{"formula": "Te₄O₉", "sg": "#148", "xc": "r2SCAN+rVV10", "largest eigenvalue of κ_lat (r2SCAN, phonon BTE, T = 300 K) [W/(m K)]": 3.67}
{"formula": "Sm₃TiSb₅", "sg": "#193", "xc": "r2SCAN", "remark": "4f moments left out", "net magnetic moment μ [μB/atom]": 0.0}
{"formula": "(110)-oriented Nb₃P surface", "sg": "#86", "xc": "r2SCAN", "γ_surf [J/m2]": 2.0}
{"formula": "(001)-oriented Rb₃Mn₂Br₇ surface", "sg": "#139", "xc": "r2SCAN", "γ_surf [J/m2]": 0.1}
{"formula": "CuBTeS", "sg": "#9", "xc": "r2SCAN", "heat of formation [eV/atom]": -0.1}
{"formula": "Cd2BeTe3", "sg": "Cc", "case": "(010) surface", "xc": "r2SCAN+rVV10", "IP [eV]": 5.6}
{"formula": "Ag₃AsS₄", "sg": "#31", "xc": "r2SCAN+rVV10", "net magnetic moment μ [μB/atom]": 0.0}
{"formula": "MnFe₃Al₄", "sg": "#139", "xc": "r2SCAN", "net magnetic moment μ [μB/atom]": 0.7}
{"formula": "ZnBe₃Se₄", "sg": "#215", "xc": "r2SCAN+rVV10", "largest eigenvalue of κ_lat (r2SCAN, phonon BTE, T = 300 K) [W/(m K)]": 29.44}
{"formula": "D8₈ Mn₅Si₃", "case": "double counting: fixed, bands: r2scan, kelvin: 600, wavelength: 5000", "xc": "r2SCAN+DMFT at 600 K with a fixed double counting, paramagnetic, from the conductivity under 0.5 eV", "DMFT plasma energy from the partial conductivity sum rule with a cutoff of 0.5 eV [eV]": 3.61}
{"formula": "monoclinic Ga₂Se₃", "case": "temperature: 300", "xc": "Boltzmann equation in PET-MAD, on a structure that the potential relaxed and DFT didn't", "relative coherence contribution to the lattice thermal conductivity at 300 K (BTE, machine-learned potential) [%]": 1.41, "four-phonon scattering rate normalized to the total rate for heat-carrying phonons at 300 K (BTE with MLP force constants) [%]": 7.9, "phonon mean-free-path at a normalised accumulated thermal conductivity of 0.5 at 300 K (Peierls–Boltzmann equation, ML interatomic potential) [nm]": 79.9, "MLIP lattice thermal conductivity in the a direction at 300 K from the phonon BTE [W/(m K)]": 5.71, "bb component of the lattice thermal conductivity tensor at 300 K (BTE with MLIP force constants) [W/(m K)]": 4.48, "c-axis phonon thermal conductivity κph at T = 300 K (Boltzmann transport equation, MLFF) [W/(m K)]": 6.23, "experiment": "Ga2Se3 (sphalerite, F-43m): thermal conductivity 0.51 W/(m K) (300 K, lattice part); Ga2Se3 (α, F-43m): thermal conductivity 0.51 W/(m K) (300 K)"}
{"formula": "Ca₃WO₆", "sg": "#148", "xc": "r2SCAN", "heat of formation [eV/atom]": -3.1, "experiment": "Ca3WO6 (P21/c): formation enthalpy -2930.5 kJ/mol (298 K)"}
{"formula": "BaSb₃", "sg": "#12", "xc": "optB86b-vdW", "ρ [g/cc]": 6.09, "decomposition energy (negative if stable) [meV/atom]": -2, "density of states at the Fermi energy [per eV per atom]": 0.19}
{"formula": "Sr₂Zn₂Al", "sg": "#71", "xc": "r2SCAN", "Ep,mid/Ep,max of the three principal plasma energies": 0.85, "solar-weighted absorptance of a planar surface [%]": 39, "visible light transmittance of a film 10 nm thick [%]": 32, "localized surface plasmon resonance quality factor −ε1/ε2 at 633 nm": 0.58, "reflectance R at λ = 633 nm [%]": 63, "reflectance difference between polarizations at 633 nm [points]": 28}
{"formula": "Tc2Al", "sg": "I4/mmm", "xc": "r2SCAN", "ρph(300 K) along the best-conducting direction (r2SCAN, SOC-corrected where applicable) [μΩ·cm]": 12.28}
{"formula": "Y₂FeCrO₆", "sg": "#14", "xc": "r2SCAN", "largest atomic magnetic moment [μB]": 3.86, "μ0M [T]": 0.21, "lowest energy among non-FM spin configurations, referenced to FM [meV per magnetic atom]": -77}